Simulation summary

Formula & Symmetry & System & Theory & Remark & Result \\
\hline
TaWN$_{2}$ & Pmm2 & biaxial ε$_{∥}$ = +1.5%, (001) plane & DFT (PBE) & - & electronic DOS in a window of about ±0.4 eV centered on the Fermi energy 0.406 states/eV per atom; E$_{strained}$ − E$_{unstrained}$ 11.55 meV atom⁻¹; mean in-plane stress (negative in compression) 11.15 GPa \\
WMo$_{2}$VS$_{8}$ & Pmm2 & biaxial ε$_{∥}$ = -2.25%, (100) plane & DFT (r2SCAN) & - & electronic DOS in a window of about ±0.4 eV centered on the Fermi energy 0.231 states/eV per atom \\
HfTiTaN$_{3}$ & P-3m1 & biaxial ε$_{∥}$ = +1.5%, (0001) plane & DFT (r2SCAN) & - & electronic DOS in a window of about ±0.4 eV centered on the Fermi energy 0.374 states/eV per atom \\
Ge3NbO8 & P-4m2 & on the lattice of Hf3NbO8 & SCAN & - & electronic DOS in a window of about ±0.4 eV centered on the Fermi energy 0.142 states/eV per atom \\
MoSi2C3 & P3m1 & +1.5% biaxial strain in the (0001) plane & WC & - & electronic DOS in a window of about ±0.4 eV centered on the Fermi energy 0.349 states/eV per atom; E$_{strained}$ − E$_{unstrained}$ 7.288 meV atom⁻¹; mean in-plane stress (negative in compression) 6.774 GPa \\
MnZn4 & Im-3m & +2% uniaxial strain along [001] & revTPSS & not the ground state; doubtful & electronic DOS in a window of about ±0.4 eV centered on the Fermi energy 0.732 states/eV per atom \\
CrO$_{2}$ & Pnma & FM ordering & DFT (PBE) & - & electronic DOS in a window of about ±0.4 eV centered on the Fermi energy 0.367 states/eV per atom; spin polarisation in the vicinity of the Fermi level 99.90 %; largest atomic spin magnetic moment 2.068 μB \\
Ba$_{3}$TaTi$_{2}$O$_{9}$ & P4/mmm & biaxial ε$_{∥}$ = +2%, (001) plane & DFT (PBEsol) & - & electronic DOS in a window of about ±0.4 eV centered on the Fermi energy 0.191 states/eV per atom; E$_{strained}$ − E$_{unstrained}$ 11.00 meV atom⁻¹; mean in-plane stress (negative in compression) 6.852 GPa \\
Zr$_{2}$Al$_{3}$C$_{4}$ & P6$_{3}$/mmc & under +4.5% shear between [0001] and [11-20] & DFT (r2SCAN) & - & electronic DOS in a window of about ±0.4 eV centered on the Fermi energy 0.106 states/eV per atom; E$_{strained}$ − E$_{unstrained}$ 13.31 meV atom⁻¹; τ 7.927 GPa \\
ZrTiSi2 & Pmc21 & - & DFT (r2SCAN) & - & electronic DOS in a window of about ±0.4 eV centered on the Fermi energy 0.355 states/eV per atom \\
VFe$_{6}$Co$_{5}$ & Cmmm & - & DFT (PBE) & doubtful & electronic DOS in a window of about ±0.4 eV centered on the Fermi energy 0.789 states/eV per atom; spin polarisation in the vicinity of the Fermi level -43.63 %; largest atomic spin magnetic moment 2.793 μB \\
CSi$_{5}$ & P-6m2 & biaxial ε$_{∥}$ = +0.5%, (0001) plane & DFT (r2SCAN) & - & electronic DOS in a window of about ±0.4 eV centered on the Fermi energy 0.100 states/eV per atom; E$_{strained}$ − E$_{unstrained}$ 0.584 meV atom⁻¹; mean in-plane stress (negative in compression) 1.183 GPa \\